Calculated properties

cubic Ir6Ta2B (Fm-3m) / DFT-PBE / E_form: -0.5 eV per atom